Within r²SCAN, PtPd2Mo (I4/mmm) is found to have a DOS(EF) of 0.60 per eV per atom.